Computed values

At the ωB97X-D3(BJ) level, the oxidative addition (OA) saddle point of the gas-phase reaction Mo(CH$_2$CHCHCH$_2$)$_2$ + SiH$_2$Cl$_2$ → Mo(CH$_2$CHCHCH$_2$)$_2$(SiH$_2$Cl)Cl (2-step reaction in the singlet state, step 2) shows a Si–Cl distance (bond broken in the reaction) of 2.35 Å, a MBO of the Si–Cl bond that breaks in the reaction of 0.51, a Mo-Si internuclear distance for the bond formed in going from reactants to products of 2.41 Å, a Mo–Si Mayer BO (bond made in the reaction) of 0.91, a Mo-Cl internuclear distance for the bond formed in going from reactants to products of 2.59 Å and a Mo–Cl Mayer BO (bond made in the reaction) of 0.62.
At the ωB97X-D3(BJ) level, the gas-phase addition WOF4 + SiCl(CH3)3 → W(Si(CH3)3(O))ClF4 shows a d(Si–Cl) of the broken bond in the product of 3.77 Å, a Mayer bond order of the broken Si-Cl bond in the product of 0.00, a r_W–Cl (new bond, product geometry) of 2.30 Å, a Mayer bond order of the new W-Cl bond in the product of 1.08, a r_Si–O (new bond, product geometry) of 1.71 Å and a Mayer bond order of the new Si-O bond in the product of 0.82.
At the ωB97X-D3(BJ) level, the TS of the ligand exchange SiHCl$_3$(g) + In(CH$_3$)$_3$(g) → SiHCl$_2$CH$_3$(g) + In(CH$_3$)$_2$Cl(g) (reaction path with 2S+1 = 1) shows a bond-breaking Si···Cl distance of 2.14 Å, a Mayer bond order of the breaking Si–Cl bond of 0.90, a bond-breaking In···C distance of 2.33 Å, a Mayer bond order of the breaking In–C bond of 0.51, a length of the developing silicon–carbon bond of 2.27 Å and a MBO of the forming Si–C bond of 0.60.
At the ωB97X-D3(BJ) level, the product complex of the gas-phase ligand exchange SnCl2 + SiH2I2 → SnClI + SiH2ClI (singlet) shows a Si-Cl internuclear distance for the bond formed in going from reactants to products of 2.04 Å and a Si–Cl Mayer BO (bond made in the reaction) of 1.18.
According to ωB97X-D3(BJ), the activated complex of the gas-phase reaction in which Si$_2$Cl$_6$ silylates ZnCl$_2$ to yield Zn(SiCl$_3$)Cl and SiCl$_4$ (reaction path with 2S+1 = 1) has a length of the developing silicon–chlorine bond of 2.18 Å and a MBO of the forming Si–Cl bond of 0.89.
According to ωB97X-D3(BJ), the transition state of the gas-phase ligand exchange RhCl3 + Si(CH3)3(N(CH3)2) → Rh(N(CH3)2)Cl2 + SiCl(CH3)3 (reaction path with 2S+1 = 1) has a length of the developing silicon–chlorine bond of 2.39 Å and a MBO of the forming Si–Cl bond of 0.56.
At the ωB97X-D3(BJ) level, the TS of the ligand exchange TaH$_2$Cl$_3$(g) + SiH$_4$(g) → TaH$_3$Cl$_2$(g) + SiH$_3$Cl(g) (reaction path with 2S+1 = 1) shows a length of the developing silicon–chlorine bond of 2.28 Å and a MBO of the forming Si–Cl bond of 0.69.
At the ωB97X-D3(BJ) level, the entrance-channel complex of the gas-phase MoH$_2$Cl$_2$ + SiH$_4$ → MoH$_3$Cl + SiH$_3$Cl exchange reaction (S = 1) shows a Si-Cl internuclear distance for the bond formed in going from reactants to products of 3.40 Å and a Si–Cl Mayer BO (bond made in the reaction) of 0.00.